Calculated properties

Crystal  Space group  Theory  Elastic constant C33 [GPa]  Elastic constant C44 [GPa]  Elastic constant C66 [GPa]  observed
wurtzite CdSe  P63mc  HSE06+D3  88.4  12.7  14.0  C33 83.55 GPa (hexagonal, single crystal, 298 K), C44 13.17 GPa (hexagonal, single crystal, constant electric field), C66 14.4 GPa (wurtzite, single crystal)
Eu  Im$\bar{3}$m, no. 229  revPBE+D3  17.7  19.5  19.5  -
benitoite (BaTiSi$_3$O$_9$)  -  hybrid DFT (HSE06)  227  60.0  64.0  -
zinc-blende AlP  F$\bar{4}$3m, no. 216  DFT (PBEsol)  128  59.4  59.4  -